First-principles data

Task: estimate the binary-encounter-Bethe (BEB) theory on G0W0 levels//ωB97X-D3(BJ) result for gaseous Nb(NtBu)(NEt2)2 (name: (tert-butylimido)bis(diethylamido)niobium) (remark: not checked against measurements).
Answer: total electron-impact ionization cross section at 8 eV 0.380 Å², total electron-impact ionization cross section at 10 eV 1.85 Å², total electron-impact ionization cross section at 12 eV 3.73 Å², total electron-impact ionization cross section at 15 eV 9.07 Å², total electron-impact ionization cross section at 20 eV 20.2 Å² and total electron-impact ionization cross section at 30 eV 35.7 Å²

Task: estimate the PBEsol on HSE06 geometries result for a Ge-on-Al substitution complexed with a F-on-O substitution in α-aluminium oxide [R$\bar{3}$c] (charge +1, spin 1/2, about C1 symmetry, nucleus: O with 1 Ge at 1.88 Å and 3 Al at 1.89 to 2.05 Å, 1.88 Å from the atom with the most spin) (remark: this charge is never the stable one; the sign means little, as η is near 1).
Answer: ¹⁷O quadrupolar coupling constant C$_{Q}$ 2.85 MHz